Q: What does r2SCAN give for AlSb₃V₂ [P4̄m2, No. 115]?
A: The mean atomic volume is 18.8 Å3/atom.

Q: What does r2SCAN give for Ir₂Ni₈Rh [C2/m, No. 12]?
A: The mean atomic volume is 11.7 Å3/atom.